Calculated properties

According to DFT (PBE), hexagonal Ir$_{11}$Ni [#187] (P = 2 GPa) has a ΔV/V of -0.593 %.
According to DFT (PBE), trigonal Al$_3$PAsSb [#156] (P = 8 GPa) has a ΔV/V of -9.687 %.
At the DFT (PBE) level, Sr2HfRuO6 [P4/mmm] (at 2.5 GPa) shows a ΔV/V of -1.441 %.
At the DFT (PBEsol) level, hexagonal NbRuN$_2$ [#174] (P = 4.5 GPa) shows a ΔV/V of -1.410 %.
According to PBE+D3(BJ), ZrWAg2S4 [P3m1] (at 1.5 GPa) has a ΔV/V of -1.722 %.
At the DFT (PBE) level, Hf3Al3C5 [P63/mmc] (at 2 GPa) shows a ΔV/V of -0.966 %.
At the DFT (PBEsol) level, tetragonal KMgYN$_2$ [#115] (P = 3 GPa) shows a ΔV/V of -6.754 %.
According to DFT (PBEsol), tetragonal Fe$_7$Co$_4$Ni$_3$ [#123] (P = 4 GPa) has a ΔV/V of -1.803 %.
At the DFT (PBE) level, rhombohedral Ga$_5$As$_3$Sb$_2$ [#160] (P = 2 GPa) shows a ΔV/V of -3.452 %.
At the DFT (PBEsol) level, rhombohedral Al$_2$Ga$_2$NP$_3$ [#160] (P = 6 GPa) shows a ΔV/V of -5.532 %.
According to DFT (PBEsol), rhombohedral Ti$_3$V$_2$CN$_4$ [#160] (P = 12 GPa) has a ΔV/V of -3.527 %.
According to DFT (PBEsol), hexagonal tungstia [#191] (P = 1.5 GPa) has a ΔV/V of -0.794 %.